Computed values

* CdZnSSe (space group R3m), Ag substituting for Zn, 1 in 7: PBE substitution energy 1.68 eV
* WMo2ReS8 (space group Pmm2), Sc substituting for Mo (site 1 of 2), 1 in 4: LDA (remark: doubtful) density of states within about 0.4 eV of the Fermi level 0.144 states/eV per atom
* SnSi2CGe2 (space group P3m1): SevenNet-0 (machine-learned potential) elastic constant C44 26.54 GPa
* Ti2CuAl (space group P4/mmm): PBEsol density of states within about 0.4 eV of the Fermi level 1.010 states/eV per atom
* zinc-blende BP(110) surface (space group F-43m), 11.3 Å thin film: PBEsol+D3(BJ) electron affinity 5.43 eV
* Bi2Sb4Te9 (space group Cm), nanosheet, number of layers: 2: r2SCAN+D3(BJ) (remark: doubtful) electron affinity 4.32 eV
* PbCrO4 (space group P21/c), (001) surface, 10.4 Å film: AM05 (remark: doubtful) ionization potential 7.23 eV
* CsRbLiInCl6 (space group R3m): r2SCAN formation energy -1.93 eV per atom